First-principles data

## hydroxylated bixbyite In2O3(111), with 3.4 bridging OH per nm², C atom (in C2H5O; bonded to 3 H and C) of the adsorbed product of the step OH* + EtOH → OEt* + H2O, coverage 0.56 per nm²
r2SCAN on r2SCAN+rVV10 geometries results
remark: the product may have lower forms
ground-state q_Bader(C): 0.02 e
Bader charge on C in the core-hole state, including the charge of the hole: -1.10 e
core-hole-induced increase in the adsorbate's Bader electron count (overestimates CT): 0.14

## Ta2O5 in non-crystalline form, reaction Ta-O + CH3OH → Ta-OCH3 + H-O of one molecule with one Ta-O bond, at one 1.84 Å bond picked as typical, with the attacked Ta bonded to 6 O, and the leaving O to 2 Ta at an angle of 145° to the bond
r2SCAN+rVV10 results
remark: a learned potential made the glass; other bonds change too; includes a lasting rearrangement of the glass
ZPE correction to the energy of the unreacted molecule next to the bond (relative to the free gas and bare glass): 0.10 eV

## bare Ge(100) with asymmetric dimers in a p(2×2) arrangement, reaction H2O → OH* + H* (dissociative adsorption), 1.28 nm² cell
r2SCAN+rVV10 results
d(H–Ge) at the TS (bond formed): 1.75 Å
d(O–Ge) at the TS (bond formed): 1.95 Å
R(H-O) in the transition-state geometry, bond broken: 1.43 Å
lower limit of the transition-state imaginary frequency: 1146 cm^-1

## gas-phase protonolysis TS for Pt(CH3)2(CO)2 + N2H4 → Pt(NH2NH)(CH3)(CO)2 + CH4, singlet path
ωB97X-D3(BJ) results
distance between the H and C atoms of the bond being made: 1.52 Å
Mayer bond order (MBO) of the H–C bond being formed: 0.48